Calculated properties

LuNi$_{4}$Sn (F$\bar{4}$3m) was studied in r2SCAN, where its shear modulus G equals 59 GPa and its Young's modulus (Y) equals 157 GPa.

Within r2SCAN, Tm2Te2Se (R-3m) is found to have a shear modulus G of 14 GPa and a Young's modulus (Y) of 35 GPa.